Calculated properties

According to PBE0-D3(BJ)//ωB97X-D3(BJ), the gas-phase dissociation nPrOH → CH3CH2CHOH + H (parent molecule: 1-propanol) (remark: not checked against measurements) has a bond dissociation energy at 0 K of 3.83 eV. According to r2SCAN-D4//ωB97X-D3(BJ), the unimolecular decomposition of TeOF(g) to TeO(g) and F(g) (remark: not checked against measurements) has a bond dissociation energy at 0 K of 3.71 eV. At the PBE0-D3(BJ)//ωB97X-D3(BJ) level, the gas-phase dissociation NiCl2(cod) → NiCl2 + cod (cod: 1,5-cyclooctadiene) (remark: not checked against measurements) shows a bond dissociation energy at 0 K of 1.26 eV. According to B2GP-PLYP-D3(BJ)//ωB97X-D3(BJ), the gas-phase dissociation BF3(SMe2) → BF3 + Me2S (remark: not checked against measurements) has a bond dissociation energy at 0 K of 0.38 eV. According to r2SCAN-D4//ωB97X-D3(BJ), the gas-phase dissociation Cp → C5H4 (SMILES [C]1C=CC=C1) + H (parent molecule: cyclopentadienyl radical) (remark: not checked against measurements) has a bond dissociation energy at 0 K of 4.65 eV. According to r2SCAN-D4//ωB97X-D3(BJ), the gas-phase dissociation GaMe2(SH) → GaMe2 + SH (remark: not checked against measurements) has a bond dissociation energy at 0 K of 3.75 eV. According to B2GP-PLYP-D3(BJ)//ωB97X-D3(BJ), the gas-phase dissociation CNMe → NMe + C (parent molecule: methyl isocyanide) (remark: not checked against measurements) has a bond dissociation energy at 0 K of 8.70 eV. According to B2GP-PLYP-D3(BJ)//ωB97X-D3(BJ), the gas-phase dissociation n-C3F7OCH3 → n-C3F7 + OCH3 (parent molecule: heptafluoropropyl methyl ether) (remark: not checked against measurements) has a bond dissociation energy at 0 K of 4.18 eV. At the PBE0-D3(BJ)//ωB97X-D3(BJ) level, the unimolecular decomposition of RuI2(CO)2(g) to RuI(CO)2(g) and I(g) (remark: not checked against measurements) shows a bond dissociation energy at 0 K of 2.13 eV. According to r2SCAN-D4//ωB97X-D3(BJ), the unimolecular decomposition of PdOF(g) to PdO(g) and F(g) (remark: not checked against measurements) has a bond dissociation energy at 0 K of 4.24 eV. According to r2SCAN-D4//ωB97X-D3(BJ), the dissociation of gaseous Rh(C2H4)(CO) into Rh(CO) and C2H4 (remark: not checked against measurements) has a bond dissociation energy at 0 K of 1.62 eV. At the PBE0-D3(BJ)//ωB97X-D3(BJ) level, the gas-phase dissociation SnFBr → SnBr + F (remark: not checked against measurements) shows a bond dissociation energy at 0 K of 4.91 eV.